Task: estimate the HSE06 result for a Si dangling bond back-bonded to three Si atoms near the HfO2/Si(001) interface (0.7 Å into the Si from interface 2, the lower (001) face of Si against HfO2, total charge -1, reaction: Si-H → H in one of that atom's back bonds) (remark: one path at one site in one model; a carrier stays in the bands, so the reacting atoms have another charge; this method missed its lab check).
Answer: energy barrier from the initial state to the transition state 1.50 eV, barrier height for the reverse reaction 0.58 eV and reaction energy (negative = exothermic) 0.92 eV

Q: What does HSE06 give for a near-interface Si-O bond in amorphous SiO2/β-Ga2O3(-201) (1.7 Å into the amorphous SiO2 from interface 1, total charge 0, reaction: Si-O + HF → Si-F + H-O) (remark: one path at one site in one model; the bonds that change differ from those named; an end point may not be fully relaxed; the top is that of the reactants' approach, before the bond breaks; the reactants have a lower arrangement; not checked against measurements)?
A: The energy barrier from the initial state to the transition state is 0.87 eV.

Task: estimate the HSE06 result for Si DB with Si_2O backbonding near the Al2O3/Si(001) interface (0.6 Å into the Si from interface 2, the lower (001) face of Si against Al2O3, total charge 0, reaction: Si-H + H2O → Si-OH + H2) (remark: one path at one site in one model; not checked against measurements).
Answer: energy barrier from the initial state to the transition state 1.46 eV, barrier height for the reverse reaction 1.69 eV and reaction energy (negative = exothermic) -0.23 eV

Task: estimate the RPBE result for a Si dangling bond (backed by three Si, a centre of the Pb family) near the interface of SiO2 on Si(001) (0.9 Å into the Si from interface 1, total charge 0, reaction: Si-Cl + H2O → Si-OH + HCl) (remark: one path at one site in one model; not checked against measurements).
Answer: energy barrier from the initial state to the transition state 1.61 eV

Q: What does HSE06 give for a regular Si-O bond near the interface of HfO2/nitrided SiO2 on Si(001) (1.4 Å into the amorphous SiO2 from interface 2, the first interface of SiO2 with HfO2, total charge 0, reaction: Si-O + H2O → Si-OH + H-O) (remark: one path at one site in one model; the reactants have a lower arrangement; not checked against measurements)?
A: The energy barrier from the initial state to the transition state is 1.04 eV and the reaction energy (negative = exothermic) is 0.62 eV.

Task: estimate the RPBE result for a regular Al-O bond near the interface of Al2O3 on As-terminated In0.5Ga0.5As(001) (1.0 Å into the amorphous Al2O3 from interface 1, the upper As-terminated (001) face of In0.5Ga0.5As against Al2O3, total charge 0, reaction: Al-O + HCl → Al-Cl + H-O) (remark: one path at one site in one model; the bonds that change differ from those named; an end point may not be fully relaxed; more than one step, with one saddle converged; the path dips below its start; not checked against measurements).
Answer: energy barrier from the initial state to the transition state 1.11 eV

Q: What does r²SCAN give for V_O near the interface of SiO2 on Si0.5Ge0.5(001), Si0.5Ge0.5 lattice-matched in plane to Si (5.7 Å into the amorphous SiO2 from interface 1, total charge 0, reaction: Si-Si + a free H atom → Si• + H-Si, or a bridge of H) (remark: one path at one site in one model; the start is hardly a minimum; not checked against measurements)?
A: The energy barrier from the initial state to the transition state is 0.00 eV and the reaction energy (negative = exothermic) is -1.70 eV.

Q: What does HISS give for V_O near the a-La2O3/a-HfO2 interface (0.5 Å into the amorphous La2O3 from interface 1, total charge 0, reaction: the O vacancy + H2 → 2 H on its cations) (remark: one path at one site in one model; the start was held apart, and is no minimum; the H2 is bound to the site; a doubtful saddle; no saddle lies above both ends; not checked against measurements)?
A: The energy barrier from the initial state to the transition state is 0.00 eV.

Q: What does RPBE give for a dangling bond of N3≡Ga• type near the SiO2 interface with both polar faces of Al0.25Ga0.75N (0.6 Å into the Al0.25Ga0.75N from interface 1, the metal face, (0001), of Al0.25Ga0.75N against SiO2, total charge 0, reaction: among the atoms of Ga-H + HCl, a step that breaks Ga-O, Ga-H and Cl-H and forms Al-Cl and H-H) (remark: one path at one site in one model; a more direct path may be much lower; an end point may not be fully relaxed; may include a change elsewhere in the stack; the climb out of an intermediate well exceeds this barrier; more than one step, with one saddle converged; not checked against measurements)?
A: The energy barrier from the initial state to the transition state is 0.10 eV.

Q: What does LC-ωPBE give for a Ge dangling bond back-bonded to three Ge atoms near the SiO2/Ge(001) interface (1.1 Å into the Ge from interface 2, total charge 0, reaction: Ge• + HF → Ge-F + H) (remark: one path at one site in one model; a route with other bond changes is lower; not checked against measurements)?
A: The energy barrier from the initial state to the transition state is 2.34 eV and the barrier height for the reverse reaction is 0.80 eV.

Task: estimate the HISS result for a normal Hf–O bond near the HfO2/Ge interface on the (001) face (1.8 Å into the amorphous HfO2 from interface 1, the upper (001) face of Ge against HfO2, total charge 0, reaction: among the atoms of Hf-O + H2O, a step that breaks Ge-Ge, O-Hf, O-Hf, Hf-O and O-H and forms Ge-O, Hf-O, Hf-O and O-H) (remark: one path at one site in one model; a more direct path may be much lower; an end point may not be fully relaxed; the path dips below its start; not checked against measurements).
Answer: energy barrier from the initial state to the transition state 1.47 eV

Task: estimate the LC-ωPBE result for a regular Si-N bond near the interface of Si3N4-covered polar Al0.25Ga0.75N faces (1.1 Å into the amorphous Si3N4 from interface 2, the N face, (000-1), of Al0.25Ga0.75N against Si3N4, total charge 0, reaction: among the atoms of Si-N + a free H atom, a step that forms N-H) (remark: one path at one site in one model; a more direct path may be much lower; an end point may not be fully relaxed; the start is hardly a minimum; the climb out of an intermediate well exceeds this barrier; more than one step, with one saddle converged; not checked against measurements).
Answer: energy barrier from the initial state to the transition state 0.03 eV